Simulation summary

Rb2CuTaSe4 (Fddd, orthorhombic), at a temperature of 300 K by r2SCAN+rVV10 -> lattice thermal conductivity along the a axis 1.3 W m-1 K-1, b-axis lattice thermal conductivity 0.57 W m-1 K-1, κL,c 0.36 W m-1 K-1